DFT results

MgTiZn$_2$ [Fm-3m] by HSE12 → theoretical E$_{gap}$ 0.0 eV
Hf$_4$C$_3$N [P4/mmm], (110) surface, 11.4 Å thick layer by HSE06 → work function φ 3.4 eV